Calculated properties

B4 Co3 Ni1 in #6 | r²SCAN | formation energy per atom -0.3 eV per atom
Pb3 Pt1 in #193 | r²SCAN | formation energy per atom -0.1 eV per atom
H1 Nb2 Se4 in #187 | r²SCAN | formation energy per atom -0.9 eV per atom
Pb4 Th5 in #193 | r²SCAN | formation energy per atom -0.5 eV per atom
Al1 La3 Mg1 S7 in #173 | r²SCAN | formation energy per atom -2.2 eV per atom
Fe1 Nd1 Si1 in #129 | r²SCAN | formation energy per atom -0.5 eV per atom
Ba1 C1 N3 Th3 in #221 | GGA-PBE | formation energy per atom -0.8 eV per atom
Cl1 F5 Ra3 in #160 | r²SCAN | formation energy per atom -3.8 eV per atom
H1 Mg6 Zr2 in #156 | r²SCAN | formation energy per atom -0.1 eV per atom
CdI2-type magnesium diiodide | HSE06+D3 | formation energy per atom -1.2 eV per atom; vs lab value: formation enthalpy = -86 kcal/mol, or -1.24 eV/atom (298 K)
BaSnS3 in Pnma | r2SCAN+rVV10 | formation energy per atom -1.4 eV per atom
PrMg2 in I4/mmm | r²SCAN | formation energy per atom -0.1 eV per atom